Computed values

We ran LDA on NbMo3C2N2 (space group P3m1) (+0.8% [11-20] uniaxial strain) and found that its electronic DOS in a window of about ±0.2 eV centered on the Fermi energy is 0.334 states/eV per atom. We ran r²SCAN on HfRhGe (space group P-62m) (-1% equibiaxial strain in (0001)) and found that its electronic DOS in a window of about ±0.2 eV centered on the Fermi energy is 0.532 states/eV per atom, its strain energy is 2.485 meV per atom and its average in-plane stress (tensile positive) is -2.666 GPa.